Calculated properties

compound & system & theory & remark & result \\
\hline
reaction of H₂SO₄ with MoO₂(OH)–OMoO₂OH (model compound for MoO₃) that cleaves the Mo–O linkage in aqueous solution & 3 further explicit waters, etchant at 1 mol/L, its parts already together, a path on which the metal first binds the new group & PBE0-D3(BJ)/SMD//B3LYP-D4 & this method missed its lab check; the change with temperature is unreliable; rough, as its top isn't a saddle; the metal has fewer neighbors than in many solids, so may react far more easily than its film; the metal may hold too few waters; ωB97M-V's barriers on metals are below measured ones; forms with a further bridge, which can be much lower, were left out & log10 of the reaction rate per bond in 1/s from the Eyring equation at 80 °C with the preassociated etchant complex at 1 M 6.7; log10 of the reaction rate per bond in 1/s from the Eyring equation at 160 °C with the preassociated etchant complex at 1 M 5.5 \\
the aqueous cleavage of the Si-N bond of Si(OH)-NH at a corner of the cage Si4(NH)6, whose other corners bear H (a cluster model of silicon nitride) by OH⁻ & 3 further explicit waters, etchant at 1 mol/L, associative path & PBE0-D3(BJ)/SMD//B3LYP-D4 & this method missed its lab check; the change with temperature is unreliable; ωB97M-V's Si-N barriers are far below those from measured etch rates & log10(k_Eyring/s⁻¹) per bond at 80 °C with 1 mol/L etchant 3.4 \\
boron–fluorine bond rupture by water in [B(OH)F₂–F]⁻(aq) & 3 further explicit waters, in pure water, dissociative path & PBE0-D3(BJ)/SMD//B3LYP-D4 & this method missed its lab check; the change with temperature is unreliable; rough, as its top isn't a saddle & decadic logarithm of the Eyring–Polanyi rate per bond in s⁻¹ at 80 °C in neat water -1.2; decadic logarithm of the Eyring–Polanyi rate per bond in s⁻¹ at 160 °C in neat water 0.2 \\
hydrolytic scission of the Si–N linkage of Si(NH₂)₂(OH)-NHSiH₃, a molecular model of silicon nitride, facilitated by 1,2-diaminoethane in aqueous medium & 3 further explicit waters, etchant at 1 mol/L, associative path & ωB97M-V/C-PCM//B3LYP-D4 & this method missed its lab check; the change with temperature is unreliable; ωB97M-V's Si-N barriers are far below those from measured etch rates & log10(k_Eyring/s⁻¹) per bond at 80 °C with 1 mol/L etchant 0.4 \\
H₂PO₄⁻-mediated Si–N bond breaking in the Si(OH)₃-NH₂ cluster model of silicon nitride in water & 3 further explicit waters, etchant at 1 mol/L, associative path & PBE0-D3(BJ)/SMD//B3LYP-D4 & this method missed its lab check; the change with temperature is unreliable; ωB97M-V's Si-N barriers are far below those from measured etch rates & log10(k_Eyring/s⁻¹) per bond at 80 °C with 1 mol/L etchant 8.5; log10(k_Eyring/s⁻¹) per bond at 160 °C with 1 mol/L etchant 7.4 \\
the aqueous cleavage of the Si-O bond of Si(OH)3-OB(OH)3⁻ (a cluster model of borosilicate glass) by H3PO4 & 3 further explicit waters, etchant at 1 mol/L, associative path & ωB97M-V/C-PCM//B3LYP-D4 & this method missed its lab check; the change with temperature is unreliable & log10(k_Eyring/s⁻¹) per bond at 80 °C with 1 mol/L etchant 3.2; log10(k_Eyring/s⁻¹) per bond at 160 °C with 1 mol/L etchant 3.7 \\
the aqueous oxidation of the Si-Si bond of Si(AsH2)(SiH3)(OH)-SiH3 (a cluster model of silicon with arsenic) by HO2⁻ & 3 further explicit waters, etchant at 1 mol/L, multistep oxidation & ωB97M-V/C-PCM//B3LYP-D4 & this method missed its lab check; the change with temperature is unreliable & log10(k_Eyring/s⁻¹) per bond at 80 °C with 1 mol/L etchant 8.6 \\
the aqueous cleavage of the Si-Ge bond of SiHF2-GeH3 (a cluster model of SiGe) by OH⁻ & 3 further explicit waters, etchant at 1 mol/L, associative path & DLPNO-CCSD(T)/CBS//B3LYP-D4 plus ωB97M-V/SMD solvation & this method missed its lab check; the change with temperature is unreliable; rough, as its top isn't a saddle; ωB97M-V's barriers for Ge and SiGe are far above those from measured etch rates & log10(k_Eyring/s⁻¹) per bond at 80 °C with 1 mol/L etchant 4.6 \\
reaction Si(OH)₃-SiH₂OH + OH⁻ (Si-Si cleavage, aqueous, Si cluster model) & 3 further explicit waters, etchant at 1 mol/L, associative path & LC-ωPBE-D3(BJ)/SMD//B3LYP-D4 & this method missed its lab check; the change with temperature is unreliable & log10(k_Eyring/s⁻¹) per bond at 80 °C with 1 mol/L etchant 4.5 \\
splitting of the silicon model compound SiH₂(OH)-SiH₃ at the Si-Si bond by HF in water & 3 further explicit waters, etchant at 1 mol/L, associative path & LC-ωPBE-D3(BJ)/SMD//B3LYP-D4 & this method missed its lab check; the change with temperature is unreliable & log10(k_Eyring/s⁻¹) per bond at 80 °C with 1 mol/L etchant -3.2 \\
silicon oxidation by aqueous H₂O₂ in the cluster approximation (Si-Si bond of SiF₃-SiH₃) & 3 further explicit waters, etchant at 1 mol/L, multistep oxidation & r2SCAN-D4/SMD//B3LYP-D4 & this method missed its lab check; the change with temperature is unreliable & log10(k_Eyring/s⁻¹) per bond at 80 °C with 1 mol/L etchant 7.4 \\
reaction SiH(SiH₃)₂-SiH₃ + HF₂⁻ (Si-Si cleavage, aqueous, Si cluster model) & 3 further explicit waters, etchant at 1 mol/L, associative path & DLPNO-CCSD(T)/CBS//B3LYP-D4 plus ωB97M-V/SMD solvation & this method missed its lab check; the change with temperature is unreliable & log10(k_Eyring/s⁻¹) per bond at 80 °C with 1 mol/L etchant -6.5 \\
cleavage of the Si–Br bond in the SiH₂(SiH₃)–Br cluster model of halogen-etched silicon by OH⁻ in aqueous solution & 3 further explicit waters, etchant at 1 mol/L, direct path with no adduct & PBE0-D3(BJ)/SMD//B3LYP-D4 & this method missed its lab check; the change with temperature is unreliable; rough, as its top isn't a saddle & log10(k_Eyring/s⁻¹) per bond at 80 °C with 1 mol/L etchant 6.7 \\
hydrolytic Si–N scission mediated by aqueous H₃PO₄ in a Si(NH₂)(OH)₂-NH₂ cluster representing silicon nitride & 3 further explicit waters, etchant at 1 mol/L, associative path & PBE0-D3(BJ)/SMD//B3LYP-D4 & this method missed its lab check; the change with temperature is unreliable; ωB97M-V's Si-N barriers are far below those from measured etch rates & log10(k_Eyring/s⁻¹) per bond at 80 °C with 1 mol/L etchant 8.7; log10(k_Eyring/s⁻¹) per bond at 160 °C with 1 mol/L etchant 9.6 \\
aqueous cleavage of the Si-O bond of Si(CH3)-O at a corner of the cage Si4O6, whose other corners bear H (a cluster model of a low-k organosilicate) by water (helped by H3PO4) & 3 further explicit waters, etchant at 1 mol/L, direct path with no adduct & PBE0-D3(BJ)/SMD//B3LYP-D4 & this method missed its lab check; the change with temperature is unreliable & log10(k_Eyring/s⁻¹) per bond at 80 °C with 1 mol/L etchant 0.3; log10(k_Eyring/s⁻¹) per bond at 160 °C with 1 mol/L etchant 0.7 \\
the aqueous cleavage of the Ge-Sn bond of Ge(OH)3-SnH3 (a cluster model of GeSn) by F⁻ & 3 further explicit waters, etchant at 1 mol/L, associative path & LC-ωPBE-D3(BJ)/SMD//B3LYP-D4 & this method missed its lab check; the change with temperature is unreliable & log10(k_Eyring/s⁻¹) per bond at 80 °C with 1 mol/L etchant -6.8 \\
the aqueous cleavage of the Si-O bond of Si(OH)2(O⁻)-OSiH3 (a cluster model of SiO2 in an alkali) by OH⁻ & 3 further explicit waters, etchant at 1 mol/L, associative path & DLPNO-CCSD(T)/CBS//B3LYP-D4 plus ωB97M-V/SMD solvation & this method missed its lab check; the change with temperature is unreliable; continuum solvation is poor at so high a charge & log10(k_Eyring/s⁻¹) per bond at 80 °C with 1 mol/L etchant 2.2 \\
aqueous oxidation of the Si-H bond of Si(OSiH3)3-H (a cluster model of silicon's native oxide) by HO2⁻ & 3 further explicit waters, etchant at 1 mol/L, multistep oxidation & LC-ωPBE-D3(BJ)/SMD//B3LYP-D4 & this method missed its lab check; the change with temperature is unreliable & log10(k_Eyring/s⁻¹) per bond at 80 °C with 1 mol/L etchant -1.8 \\
Si-C bond breaking by HF₂⁻ in the water-solvated Si(OH)₂F-CH₃ cluster model of a low-permittivity organosilicate & 3 further explicit waters, etchant at 1 mol/L, direct path with no adduct & r2SCAN-D4/SMD//B3LYP-D4 & this method missed its lab check; the change with temperature is unreliable & log10(k_Eyring/s⁻¹) per bond at 80 °C with 1 mol/L etchant -7.4 \\
the aqueous cleavage of the Si-Si bond of SiH-Si at a corner of a ten-atom cage cut from silicon and capped with H, as on a (111) face (a cluster model of silicon) by OH⁻ & 3 further explicit waters, etchant at 1 mol/L, direct path with no adduct & PBE0-D3(BJ)/SMD//B3LYP-D4 & this method missed its lab check; the change with temperature is unreliable & log10(k_Eyring/s⁻¹) per bond at 80 °C with 1 mol/L etchant 1.0 \\
the aqueous cleavage of the B-N bond of B(OH)2-NHBH2 (a cluster model of boron nitride) by OH⁻ & 3 further explicit waters, etchant at 1 mol/L, associative path & PBE0-D3(BJ)/SMD//B3LYP-D4 & this method missed its lab check; the change with temperature is unreliable & log10(k_Eyring/s⁻¹) per bond at 80 °C with 1 mol/L etchant 0.4 \\
In–O bond cleavage in In(OH)₂(H₂O)-OIn(OH)₂(H₂O) (In₂O₃ cluster model) by acetic acid in aqueous solution & 3 further explicit waters, etchant at 1 mol/L, a path on which the metal first binds the new group & LC-ωPBE-D3(BJ)/SMD//B3LYP-D4 & this method missed its lab check; the change with temperature is unreliable; the metal has fewer neighbors than in many solids, so may react far more easily than its film; the metal may hold too few waters; ωB97M-V's barriers on metals are below measured ones; forms with a further bridge, which can be much lower, were left out & log10(k_Eyring/s⁻¹) per bond at 80 °C with 1 mol/L etchant 6.7 \\
cleavage of the Si–O bond by aqueous F⁻ in the Si(OH)₃-OSiH₃ cluster model of SiO₂ & 2 further explicit waters, etchant at 1 mol/L, associative path & PBE0-D3(BJ)/SMD//B3LYP-D4 & this method missed its lab check; the change with temperature is unreliable & log10(k_Eyring/s⁻¹) per bond at 80 °C with 1 mol/L etchant 4.8 \\
the aqueous cleavage of the Si-N bond of Si(NH2)3-NHSi(OH)3 (a cluster model of silicon nitride) by acid hydrolysis with H3O⁺ & 3 further explicit waters, etchant at 1 mol/L, associative path & LC-ωPBE-D3(BJ)/SMD//B3LYP-D4 & this method missed its lab check; the change with temperature is unreliable; probably overstates the barrier, as another protonated group would leave first; ωB97M-V's Si-N barriers are far below those from measured etch rates & log10(k_Eyring/s⁻¹) per bond at 80 °C with 1 mol/L etchant 3.4; log10(k_Eyring/s⁻¹) per bond at 160 °C with 1 mol/L etchant 5.0 \\